B2C18O4F12 [P21/c] by DFT-HSE06 -> theoretical least direct gap 2.01 eV
DyZrSb [I4/mmm] by DFT-r2SCAN -> bulk modulus 81 GPa
SrGa2B2O7 [Cmcm] by TASK -> theoretical excess of the least direct gap over the band gap in TASK 0.04 eV
Ta3Ag2N [P4132] by DFT-r2SCAN -> elongation of the equilibrium shape 1, flatness of the equilibrium shape 1, mean surface energy of the equilibrium shape 2.17 J/m², formation energy of a 5 nm particle -0.031 eV per atom, sphericity of the equilibrium shape 0.98
Pd8Sn2As [P4/mmm] by DFT-r2SCAN -> formation energy -0.49 eV/atom
SrRh2 [Fd-3m] by DFT-r2SCAN -> largest atomic moment 0.29 μB, magnetisation 0.11 T, size of the spin polarisation at Fermi level 35 %, lead of parallel spins over the best other order 9 meV per magnetic atom
BaAl3Si [I4mm], (112) surface by DFT-r2SCAN -> surface energy 0.66 J/m2
Bi6Ti3WO18 [P1] by DFT-r2SCAN -> density 8.44 g/cm³, energy above competing phases 0 meV/atom, cohesive energy 5.25 eV/atom
Lu2SeS2 [Immm] by the study of doping limits (r2SCAN+rVV10, against HSE06's band edges) -> n-type doping limit below the conduction-band bottom -0.76 eV, p-type doping limit above the valence-band top 0.63 eV
YZr2N3 [P-3m1] by DFT-r2SCAN -> phonon-limited resistivity at 300 K along the best direction in r2SCAN 18.15 μΩ cm, ratio of the highest to the lowest resistivity by direction in r2SCAN 1.18, phonon-limited resistivity at 77 K by Ziman's formula in r2SCAN 1.54 μΩ cm, rise of the phonon-limited resistivity with temperature at 300 K in r2SCAN 0.440 % per K, Drude lifetime of the electrons at 300 K in r2SCAN 6.7 fs, plasma energy in r2SCAN 6.17 eV
Ge3Te4 [R-3m], (01-111) surface by the study of adsorption in HSE06+D4 (starting from r2SCAN+rVV10's structures) -> adsorption energy of CO by HSE06+D4 -0.11 eV
Dy2MgSnO6 [P21/c], neutral oxygen vacancy (V_O) by DFT-r2SCAN (remark: 4f moments left out) -> change of the net moment by a vacancy 0.00 μB